{"compound": "ordered W0.5Mo0.5S2", "system": "2D sheet, both in-plane lattice constants changed by +0.75%", "method": "Stillinger-Weber (force field)", "E(ε) − E(0) [meV atom⁻¹]": 1.431, "average in-plane stress (tensile positive) [N/m]": 1.056}
{"compound": "Pb2ZrTiO6 (PZT 50/50)", "space_group": "No. 99", "method": "DFT (PBE)", "density [g/cc]": 7.529, "avg. NN distance rNN [Å]": 2.042, "unit cell dimension a [Å]": 5.660, "c-axis length [Å]": 4.471, "shortest Pb–X distance (X any atom) [Å]": 2.528}